Computed values

compound & case & functional & shortest Be–C bond length (central atom to ligand) [angstrom] & longest Be–C distance from the central atom to a ligand [angstrom] & C–Be–C angle [degrees] \\
\hline
gaseous BeMe2⁺ & doublet, cation of: dimethylberyllium & ωB97X-D3(BJ) & 1.680 & 1.907 & 180 \\